DFT results

zinc blende polymorph of ZnO with an anion-site S fraction of 8.33%, variable-cell relaxation to zero stress, Zn48O44S4 supercell by HSE06 on r²SCAN+rVV10 geometries (remark: this method missed its lab check) -> calculated band gap (counting any defect levels) 2.19 eV